Computed values

thermal Rh ALD on Rh(100) (Rh(hfac)(CO)2/purge/Al(CH3)3/purge), doses: 10 Pa for 2 s then 100 Pa for 10 s, with 5 s purges, hfac: hexafluoroacetylacetonate by a mean-field microkinetic model on RPBE//rev-vdW-DF2 (worse than guessing on published processes) (remark: this model missed its lab check; the model has no sink for the precursor's carbon, so any that stays limits growth; saturation is unsure, as dense layers rebuild the surface; no growth of Rh, with solid AlF3 favoured; that may be false, as this functional puts deposition too far uphill) -> net Rh gain per ALD cycle at a substrate temperature of 400 °C 0.00 atoms/nm²